Relaxed structures from a DFT study of the aqueous cleavage of the Si-Si bond of Si(OH)3-SiH3 (a cluster model of silicon) by HF with HCl; 3 further explicit waters, its parts already together

They can include metastable forms and fragments. Learned potentials proposed many of the starting structures.

The reactants' complex (1 Cl, 1 F, 14 H, 6 O and 2 Si atoms, singlet), relaxed in B3LYP-D4 in a continuum of water:
24
pbc="F F F"
O 2.04 1.031 0.297
Si 0.539 0.251 0.085
O 0.898 -1.329 0.223
O 0.104 0.709 -1.432
Si -1.044 0.985 1.639
F -1.207 -2.915 0.505
Cl 2.719 2.149 -2.282
O 3.725 0.476 1.977
O -3.083 -2.004 -0.654
O -2.436 -0.001 -2.279
H 2.809 0.783 1.044
H 0.159 -1.975 0.346
H 0.787 1.151 -1.995
H -1.224 2.452 1.504
H -0.583 0.662 3.012
H -2.333 0.298 1.375
H -2.026 -2.52 -0.019
H 2.431 1.495 -0.543
H 4.397 -0.128 1.616
H 4.21 1.27 2.261
H -2.834 -1.246 -1.265
H -3.498 -2.677 -1.217
H -3.017 0.763 -2.14
H -1.533 0.321 -2.06
